Computed values

[LDA] bilayer of WSiGeN4 (N-Si-N-W-N-Ge-N from the bottom) on WSi2N4 in AbBcBbA CbBaBbC stacking, stacking listed bottom to top, anions in uppercase, layers strained to a common in-plane lattice constant (remark: not checked against measurements): VBM relative to the vacuum level above = -5.767 eV, conduction band minimum relative to the top vacuum level = -3.947 eV
[ωB97M-V/SMD//B3LYP-D4] H2O2/HF oxidation of the Ge-Ge bond in GeH2(GeH3)-GeH3, a cluster model of germanium, in water, +3 explicit H2O, [preassociated etchant] = 1 M, one-step oxidation (remark: this method missed its lab check; B3LYP-D4 and ωB97M-V disagree, so the saddle may be misplaced; probably too high, as this functional overestimates saddles with a long O-O bond; ωB97M-V's barriers for Ge and SiGe are far above those from measured etch rates): continuum solvation contribution to the Gibbs energy of activation at 25 °C = -2.5 kJ mol⁻¹, zero-point energy contribution to the Gibbs free energy of activation at 25 °C = -8.2 kJ mol⁻¹, ΔH_therm contribution to ΔG‡(25 °C) = 3.6 kJ mol⁻¹, -TΔS term in the Gibbs free energy barrier at 25 °C = 45.0 kJ mol⁻¹
[a mean-field microkinetic model on r2SCAN+rVV10//rev-vdW-DF2 (worse than guessing on published processes)] thermal TiSi2 ALD with Ti(C6H6)2 in the first half-cycle and SiH3N(CH3)2 in the second, on the Si termination of C49-TiSi2(021) (a < c < b), doses: 10 Pa for 2 s then 100 Pa for 10 s, with 5 s purges (remark: this model missed its lab check; growth from the precursor alone may be false; the model has no sink for the precursor's carbon, so any that stays limits growth; no growth of TiSi2, with solid SiC favoured; that may be false, as this functional puts deposition too far uphill; not yet steady): net Si deposition per ALD cycle at 400 °C = 0.00 atoms/nm², net Ti deposition per ALD cycle at 400 °C = 0.00 atoms/nm²
[r²SCAN] Ir in Fm-3m, cleavage through a sheet of Nb on Ir sites in the (111) plane, 3.91 Nb per nm² or 1 per 4 primitive cells of the plane, neutral cell, cut between atomic planes 2.22 Å apart: unrelaxed E_sep (opening δ = 0.25 Å) = 0.557 J m-2, unrelaxed E_sep (opening δ = 0.45 Å) = 1.376 J m-2, unrelaxed E_sep (opening δ = 0.65 Å) = 2.212 J m-2, unrelaxed E_sep (opening δ = 0.9 Å) = 3.112 J m-2, unrelaxed E_sep (opening δ = 1.4 Å) = 4.301 J m-2, unrelaxed E_sep (opening δ = 2.2 Å) = 5.057 J m-2
[r²SCAN] a-InZnO (In:Zn = 1:3), Zn atom (with a share of the trapped electrons; neighbours O at 1.98, 2.03 and 2.08 Å; nearest metal Zn at 2.86 Å; 4.31 Å from the defect) at interstitial H (charge -1; as a hydroxyl; nearest metals In at 2.4 Å, In at 2.5 Å, Zn at 2.6 Å, Zn at 2.8 Å and In at 3.0 Å) (remark: such values missed their lab check; a learned potential made the glass; it may ionize in a larger cell; metals trap two of the electrons, and in HSE06 such forms are almost never as stable as charge +1): ⁶⁷Zn quadrupolar coupling constant C_Q = 10.1 MHz, ηQ = 0.61
[HSE06] cubic Y2O3 in Ia-3, Hf on Y's site next to N on O's site, charge +1, spin 1/2, on the Y site with 6 O at a mean 2.28 Å, about C1 symmetry, nucleus: Y with 5 O at 2.24 to 2.33 Å and 1 N at 2.40 Å, 2.4 Å from the atom with the most spin (remark: the isotropic part lacks core polarization): ⁸⁹Y isotropic hyperfine coupling constant = 5.72 MHz, ⁸⁹Y uniaxial hyperfine constant (A∥ − a_iso)/2 = -0.33 MHz
[ωB97M-V//ωB97X-D3(BJ)] gaseous TiH(iPr)3, name: hydridotriisopropyltitanium: Ti 3d weight in the excess-electron MO of the relaxed anion = 94 %, r_rms (added-electron orbital, anion at its optimized geometry) = 1.1 Å
[LAK on r2SCAN geometries] a-InGaZnO4 cooled at a rate of 270 × 10¹² K/s, Ga atom (with a share of the trapped electrons; neighbours O at 1.84, 1.93 and 1.98 Å; nearest metal Zn at 2.71 Å; 1.69 Å from the defect) at an O vacancy holding one H (charge -1; as H on metal; the missing O was bonded to 1 In, 1 Ga and 2 Zn; nearest metals Ga at 1.7 Å, Zn at 1.9 Å, In at 2.1 Å, Zn at 2.2 Å and Zn at 3.4 Å) (remark: such values missed their lab check; a learned potential made the glass; metals trap two of the electrons, and in HSE06 such forms are almost never as stable as charge +1): nuclear quadrupole coupling constant C_Q of ⁷¹Ga = 22.8 MHz, ηQ = 0.30